Calculated properties

At the DD-PBE0 on HSE06 geometries level, a magnesium atom occupying a germanium lattice site (Mg_{Ge}) in alpha-quartz germanium oxide (P3121, no. 152) (charge +1, spin 3/2, about C2 symmetry, nucleus: Ge with 4 O at 1.72 to 1.82 Å, 1.82 Å from the atom with the most spin, mean of 2 alike) (remark: a lower, rearranged state exists; the ground state is unsure) shows a ⁷³Ge quadrupolar coupling constant of -50.9 MHz and a spin density integrated over the atom's Voronoi cell of -0.011 electrons.

According to rev-vdW-DF2, Cu(CH3N(CH2)CH2CH(CH3)O)(dmap) adsorbed on Al/Cu-terminated θ-CuAl2(101) (dmap: 1-dimethylamino-2-propoxide) (remark: the surface itself rearranges; some starts fell apart, so it may be short-lived) has a net charge of the adsorbed species by Bader analysis of -2.11 e, a work function shift on adsorption at 1 adsorbate per 1.88 nm² of -1.14 eV and a top harmonic vibrational frequency of the adsorbed species of 3066 cm-1.

According to HSE06 (partly with r²SCAN force constants) + T-matrix and Boltzmann transport, a gold atom occupying a gallium lattice site (Au_{Ga}) in β-gallia (C2/m, no. 12) (octahedral Ga site, neutral charge state, defect concentration 1 × 10²⁰ cm⁻³, lattice parameters b < c < a) (remark: the same calculation in r2SCAN missed its lab check) has an a-axis phonon thermal conductivity at 300 K of 10.4 W m⁻¹ K⁻¹, a κph (∥ b, T = 300 K) of 15.9 W m⁻¹ K⁻¹ and a lattice thermal conductivity perpendicular to the ab plane at 300 K of 13.6 W m⁻¹ K⁻¹.

At the r²SCAN with a full core hole level, an O atom (neighbours In at 2.19 Å (which has 5 O), In at 2.25 Å (5 O), In at 2.29 Å (5 O), In at 2.32 Å (6 O); 1.68 Å from the defect) at an O vacancy (charge +2; the missing O was bonded to 4 In; nearest metals In at 2.0 Å, In at 2.3 Å, In at 2.5 Å, In at 2.6 Å and In at 3.1 Å) in In-Ga-Zn oxide (amorphous, 4:1:1 metal atomic ratio) (convolved with a 1 eV broadening function, energies calibrated on the observed peak of ZnO) (remark: such values missed their lab check; a learned potential made the glass; includes a lasting rearrangement of the glass) shows an oxygen K-edge XAS onset (0.25 Mb cross-section threshold) of 531.34 eV, an O K-edge absorption centroid position in the 528–548 eV window of 537.95 eV, an energy of the 1st of 3 peaks in the oxygen K-edge X-ray absorption spectrum of 533.0 eV, an O K-edge absorption peak energy (2nd of 3 peaks) of 538.6 eV and an O K-edge photoabsorption peak location (no. 3 of 3) of 543.5 eV.

According to r²SCAN on HSE06 geometries, the germanium–carbon complex (Ge_{Al}–C_{Al}) in alpha-aluminium oxide (charge -1, spin 1/2, about C3 symmetry, nucleus: Al with 6 O at 1.84 to 2.00 Å, 4.4 Å from the atom with the most spin, mean of 3 alike) (remark: this charge is never the stable one; the isotropic part lacks core polarization) has a ²⁷Al isotropic hyperfine coupling constant of 7.29 MHz and an axial part b of the aluminum-27 hyperfine interaction (A∥ = A_iso + 2b) of 0.59 MHz.

At the DFT (PBEsol) level, Ruddlesden-Popper-type Ba5Sn4O13 (unstressed I4/mmm phase, ideal Ruddlesden-Popper setting with a ≤ b) (remark: not checked against measurements; its symmetry isn't settled) shows an average bond angle at the anions bridging octahedra of 179.3 °.

At the r²SCAN ΔSCF level, a Ga atom (neighbours O at 1.84, 1.86 and 1.89 Å; H at 1.53 Å; nearest metal Zn at 2.85 Å; 1.53 Å from the defect) at an O vacancy with one H 3.9 Å away (charge -1; as H on metal; the missing O was bonded to 2 In and 1 Ga; the metals nearest to the vacant site are In at 1.6 Å, In at 2.0 Å, In at 2.9 Å, In at 3.5 Å and Ga at 3.5 Å) in low-density a-InGaZnO4 (ρ = 5.24 g/cm³) (remark: not checked against measurements; a learned potential made the glass; metals trap two of the electrons, and in HSE06 such forms are almost never as stable as charge +1; without the cell's charged background, about 0.2 eV higher per unit of positive charge) shows an EB(Ga 2p) − ⟨EB(Ga 2p, defect-free film)⟩ of 0.30 eV.

At the binary-encounter-Bethe (BEB) theory on G0W0 levels//ωB97X-D3(BJ) level, gaseous NbCl5(PH3) (name: pentachloro(phosphine)niobium) (remark: not checked against measurements) shows an electron-impact TICS at 100 eV of 25.7 Å², an electron-impact TICS at 200 eV of 19.6 Å², an electron-impact TICS at 500 eV of 11.2 Å² and an electron-impact TICS at 1000 eV of 6.68 Å².

According to rev-vdW-DF2, H2O adsorbed on Ru(0001) precovered with 2.5 acac per nm² (1.59 nm² cell, acac: acetylacetonate) (remark: this method missed its lab check on clean surfaces) has an adsorption energy ΔE_ads (exothermic negative) of -1.31 eV.

According to r2SCAN meta-GGA, self-trapped holes (a peroxide at charge +2) in amorphous In-Ga oxide (In:Ga = 1:5) (charge +2, as a peroxide ion, with O bonded to Ga at 1.93 Å, In at 2.31 Å, and O bonded to Ga at 1.94 Å, Ga at 1.95 Å) (remark: a learned potential made the glass) has a bond distance R_O–O of 1.469 Å, a highest defect-mode frequency in the harmonic, fixed-host approximation of 904 cm-1 and an avg. Bader charge per atom of that O of -0.71 e.

According to r2SCAN meta-GGA, an In atom (bonded to 5 O; 3.56 Å from the defect) at interstitial H (charge -1; as a hydroxyl; nearest metals Zn at 2.5 Å, Zn at 2.6 Å, In at 2.7 Å, In at 2.7 Å and In at 2.8 Å) in amorphous In-Zn-O with In:Zn = 5:1 (remark: not checked against measurements; a learned potential made the glass; it may ionize in a larger cell; metals trap two of the electrons, and in HSE06 such forms are almost never as stable as charge +1; without the cell's charged background, about 0.2 eV higher per unit of positive charge; with the core hole its sign may differ) has an initial-state ΔBE(In 1s) vs. the In mean in the defect-free film of -0.12 eV and an initial-state In 1s core-level binding energy shift relative to the same atom in the defect-free structure of -0.03 eV.

At the r2SCAN meta-GGA level, a regular Si-O bond near the interface of amorphous SiO2 on β-Ga2O3(-201) (1.7 Å into the amorphous SiO2 from interface 1, total charge 0, reaction: Si-O + H2O → Si-OH + H-O) (remark: one path at one site in one model; the bonds that change differ from those named; not checked against measurements) shows a forward barrier height of 0.07 eV, an energy of the transition state relative to the final state of 1.11 eV and an energy difference between final and initial states, E_f − Ei of -1.04 eV.

According to LAK on r²SCAN geometries, a Ga atom (neighbours O at 1.84, 1.84, 1.88 and 2.11 Å; H at 1.90 Å; nearest metal Zn at 2.94 Å; 1.9 Å from the defect) at an O vacancy holding one H (charge 0; as H on metal; the missing O was bonded to 1 In, 1 Ga and 2 Zn; nearest metals In at 1.6 Å, Zn at 2.3 Å, Zn at 2.4 Å, Ga at 2.4 Å and Ga at 3.5 Å) in amorphous In-Ga-Zn oxide (In:Ga:Zn = 1:1:2) (remark: a learned potential made the glass; this form is never the stable one in HSE06) has a spin-up minus spin-down s-electron count in the atomic PAW sphere of 0.005 electrons, a np↑ − np↓ within the atomic PAW sphere of 0.014 electrons and a d-orbital spin population in the atom's PAW sphere of 0.009 electrons.

At the PBE0-D3(BJ)/SMD//B3LYP-D4 level, wet-chemical oxidation of the Ge-Ge bond in the germanium model cluster GeH2(OH)-GeH3 by aqueous H2O2 containing HCl (nonconcerted oxidation, 3 additional explicit H₂O, 1 M preformed etchant complex) (remark: this method missed its lab check) shows a ΔGRC relative to isolated reactants (T = 25 °C) of 9.5 kJ mol⁻¹, a G(first intermediate, adduct) − G(separated reactants) at 25 °C of 19.8 kJ mol⁻¹, a relative free energy of the second transition structure (H transfer) at 25 °C, with the sum of the isolated reactants set to zero of 27.3 kJ mol⁻¹, a ΔG of the second intermediate vs. separated reactants (adduct, 25 °C) of 24.8 kJ mol⁻¹, a Gibbs energy of the third transition state relative to the separated reactants (2 Ge-O bonds form, Ge-Ge breaks and O-O breaks, 25 °C) of 100.7 kJ/mol and a G_rel of the product complex (25 °C, reference: infinitely separated reactants) of -361.0 kJ mol⁻¹.

At the RPBE//r²SCAN+rVV10 level, the etch step *Al + *OH + HCl(g) + H2O(g) → *Al-Cl + H2O(g) + H2O(g) (HCl turning OH into H2O, with H2O as the proton's relay) on AlN(0001), with OH on three in four of the top Al atoms and H2O on the rest (1.00 nm² cell) (remark: not checked against measurements; a better way to the gas may need less; other bonds change too; the polar slab has an unscreened field; the product has a lower form; the product is barely a minimum; the surface is metastable, as it has a lower form) shows an energy cost of releasing both volatile products from the surface into the gas phase of 1.55 eV.

At the r2SCAN meta-GGA level, an O atom (bonded to 2 Ga and 1 Zn; to 3 Ga and 1 Zn without the defect; 2.89 Å from the defect) at interstitial H (charge +1; as a hydroxyl; nearest metals Zn at 2.2 Å, Zn at 2.4 Å, In at 2.6 Å, Zn at 2.6 Å and Ga at 2.9 Å) in In-Ga-Zn oxide (amorphous, 1:3:2 metal atomic ratio) (remark: not checked against measurements; a learned potential made the glass; without the cell's charged background, about 0.2 eV higher per unit of positive charge; with the core hole its sign may differ) shows an initial-state ΔBE(O 1s) vs. the O mean in the defect-free film of -0.01 eV and an initial-state O 1s core-level binding energy shift relative to the same atom in the defect-free structure of 0.22 eV.

According to RPBE//rev-vdW-DF2, the reaction MoCp(CO)2(NO)* → Mo(CO)2(NO)* + (Cp)* on Mo(321) precovered with 6.6 CO per nm² (supercell area of 1.67 nm²) (remark: the layer rearranges into a higher form than its reference, and a lower one may exist; only an estimate, as no saddle converged) has a forward activation barrier from the adsorbed reactant of 3.57 eV and an apparent activation barrier, referenced to the gas-phase reactant of 2.06 eV.

At the RPBE on rescaled rev-vdW-DF2 geometries level, Ga in place of one Sc atom 4.8 Å below the Sc-terminated ScSi(010) surface (axes c < a < b) (remark: the same calculation in rev-vdW-DF2 missed its lab check on pure metals; run without spin, though it may be magnetic) shows a ΔE_sub (Ga from GaH3(g) − 3/2 H2(g), Sc to Sc(s)) of 1.57 eV.

At the harmonic transition-state theory on RPBE//rev-vdW-DF2 level, the surface step SiCl2OCH(CH3)2* → CH3CH(CH3)O* + SiCl2* on silicon/titanium-terminated C54-TiSi2(131), cell axes a < b < c (remark: the saddle has no imaginary mode on a rigid slab; the barrier may be too low, as DFT didn't follow the whole path) shows a decadic logarithm of the forward rate coefficient in s⁻¹ at 200 °C of 8.0, a decadic logarithm of the forward rate coefficient in s⁻¹ at 300 °C of 8.9, a decadic logarithm of the forward rate coefficient in s⁻¹ at 400 °C of 9.5 and a log10 kb (s⁻¹ per site, unit coverages) at 300 °C of 1.5.

According to RPBE, an adsorbed molybdenum cluster of 5 atoms on clean NiAl(110) (most stable cluster geometry obtained, surface reaction not included) (remark: the same calculation in r2SCAN+rVV10 missed its lab check) has a dissociation energy for loss of one atom as an isolated adatom of 1.15 eV.

At the r2SCAN meta-GGA level, C_Si near the nitrided SiO2/4H-SiC(11-20) interface (3.7 Å inside the 4H-SiC as measured from interface 1, site with 4 bonds to C) (remark: one site in one model; the same calculation in HSE06 missed its lab check) shows an effective correlation energy U for defect charge q = 0 of 2.69 eV and an effective correlation energy U for defect charge q = -1 of 0.41 eV.

At the r2SCAN meta-GGA level, a Zn atom (bonded to 5 O; to 6 O without the defect; 3.53 Å from the defect) at an O vacancy (charge +2; the missing O was bonded to 1 In, 1 Ga and 2 Zn; nearest metals Zn at 1.9 Å, Zn at 2.2 Å, Ga at 2.4 Å, In at 2.6 Å and Zn at 3.1 Å) in In-Ga-Zn oxide (amorphous, 5:1:6 metal atomic ratio) (remark: such values missed their lab check; a learned potential made the glass) shows a C_Q (e²qQ/h) of ⁶⁷Zn of 21.1 MHz and an EFG asymmetry parameter η of 0.20.

According to r²SCAN molecular dynamics, the recoil ejection of H3O from the surface of amorphous HfO2 with 6.7 OH per nm², then modified (added HCl: 6.7 per nm²) (kick along the outward normal to the group H3O as a whole, which has no covalent bonds to the surface and whose O lies 0.41 Å below the highest atom, 1.19 nm² cell at 0 K, one trajectory after a recoil of 3.361 eV, the departing fragment being the kicked atoms with any ligands that hung on them, less any that have broken away) (remark: may be off, as the trajectory didn't conserve energy well; a learned potential made the glass) has a sphere-integrated spin magnetization of the escaping fragment at 8.8 fs of 0.00 Bohr magnetons, a sphere-integrated spin magnetization of the escaping fragment at 18.9 fs of 0.00 Bohr magnetons, a sphere-integrated spin magnetization of the escaping fragment at 29.31 fs of 0.00 Bohr magnetons, a sphere-integrated spin magnetization of the escaping fragment at 43.31 fs of 0.00 Bohr magnetons, a sphere-integrated spin magnetization of the escaping fragment at 66.65 fs of 0.00 Bohr magnetons and a sphere-integrated spin magnetization of the escaping fragment at 86.06 fs of 0.00 Bohr magnetons.

At the transition-state theory on r²SCAN+rVV10 with PBEsol's prefactor level, an isolated Zr adatom at the A-type step (square microfacet) of Pd(111) (remark: this method missed its lab check on barriers; the adatom is metastable, as it's lower once it enters or rearranges the surface; the program warned about an electronic state; the slab's magnetism may be an artefact; only a scale, as the barrier is under 3 kT) shows a per-path rate constant for adatom hopping on the terrace at 25 °C of 2.2e+11 s⁻¹, a per-path rate constant for adatom hopping on the terrace at 100 °C of 3.7e+11 s⁻¹, a per-path rate constant for adatom hopping on the terrace at 250 °C of 6.7e+11 s⁻¹ and a per-path rate constant for adatom hopping on the terrace at 400 °C of 9.4e+11 s⁻¹.